{"compound": "SiI2 adsorbed on the (110) facet of Mo3Si with Si as the terminating layer", "method": "rev-vdW-DF2", "remark": "some starts fell apart, so it may be short-lived", "d_min(I–Mo), adsorbate I to surface Mo [Å]": 2.88, "shortest Si-Si bond length at the adsorbate/surface interface [Å]": 2.33, "d_min(Si–Mo), adsorbate Si to surface Mo [Å]": 2.56, "I–Si bond distance in the adsorbate [Å]": 2.86}